Calculated properties

LDA gives a neutral As vacancy (VAs) in In2Ga2AsSb3 [Amm2] (32-atom supercell, elemental reference states) (remark: doubtful: it includes the strain energy of another functional's geometry) a formation energy of 2.5 eV.
LDA gives a neutral Se vacancy (site 4 of 4) in InGaSe2 [P3m1] (32-atom cell, from the pure elements) (remark: doubtful: it includes the strain energy of another functional's geometry) a formation energy of 2.2 eV.
MACE-MPA-0+D3(BJ) (machine-learned potential) predicts that a neutral Mg vacancy (VMg) in MgZn2O3 [P-3m1] (24-atom supercell, elemental reference states) has a formation energy of 6.8 eV.
HSE06+D3(BJ) gives a neutral Se-on-Bi antisite in Po2Bi2Se [R-3m] (35-atom cell, from the pure elements) (remark: doubtful: it includes the strain energy of another functional's geometry) a formation energy of 1.6 eV.
PET-MAD-S 1.6 (machine-learned potential) predicts that a neutral Si vacancy (site 2 of 5) in GeSi5 [P-6m2] (48-atom cell, Ge-rich) has a formation energy of 3.2 eV.
vdW-DF-C09 gives a neutral Ni vacancy (VNi) (site 2 of 3) in Ir3Ni5 [Cmmm] (Ni-rich limit, 32-atom supercell) (remark: doubtful: it includes the strain energy of another functional's geometry) a formation energy of 2.1 eV.
MACE-MPA-0 (machine-learned potential) gives a neutral In vacancy (VIn) (4-fold site) in In3Au3PdSn2 [P3m1] (36-atom supercell, elemental reference states) (remark: doubtful: the cell, or its vacuum, may be too small for this result) a formation energy of 0.6 eV.
LAK gives a neutral Cu antisite on the Ir site (CuIr) in IrCuO4 [I4_1md] (24-atom supercell, elemental reference states) (remark: doubtful: it includes the strain energy of another functional's geometry) a formation energy of 2.7 eV.
MS1 gives a neutral In vacancy (next to 2 Sb and 4 Se) in In4SbSe3 [I4/mmm] (32-atom cell, from the pure elements) (remark: doubtful: it includes the strain energy of another functional's geometry) a formation energy of 0.5 eV.
r2SCAN predicts that a neutral S vacancy (VS) (site 5 of 5) in Mg2Cd3S5 [R3m] (30-atom supercell, elemental reference states) has a formation energy of 4.1 eV.
PBEsol predicts that a neutral Ni vacancy in TiNiC [P-62m] (27-atom cell, from the pure elements) has a formation energy of 1.0 eV.
PET-OMAD-S+D3(BJ) (machine-learned potential) gives a neutral Te vacancy (site 5 of 5) in Sb6STe8 [Cm] (30-atom cell, from the pure elements) a formation energy of 1.8 eV.
TM gives a neutral Ta-on-W antisite in Ta5W [Cmmm] (24-atom cell, Ta-rich) (remark: doubtful: it includes the strain energy of another functional's geometry) a formation energy of 0.0 eV.
r²SCAN+SOC gives a neutral Si vacancy (VSi) (14-fold site) in Ti3TaGe2Si6 [C222] (24-atom supercell, elemental reference states) (remark: doubtful: it includes the strain energy of another functional's geometry) a formation energy of 2.2 eV.
r2SCAN predicts that a neutral Te vacancy (VTe) (site 1 of 2) in Y4SiPTe2 [P2/m] (32-atom supercell, elemental reference states) has a formation energy of 4.2 eV.
r²SCAN+rVV10 gives a neutral As vacancy (VAs) in Cs3As [P6_3cm] (Cs-rich limit, 24-atom supercell) a formation energy of 0.9 eV.